{"formula": "Ag", "sg": "Fm3̄m", "case": "(110) facet, no reconstruction", "xc": "RPBE on rescaled PBEsol geometries", "remark": "not checked against measurements", "workfunction [eV]": 3.95, "measured": "work function = 4.5 eV (single crystal, (110) face)"}
{"formula": "Ir(111) with Ga on 1/4 of the lattice sites of the first layer", "xc": "DFT (PBEsol)", "remark": "the added element's arrangement is assumed", "workfunction [eV]": 5.29}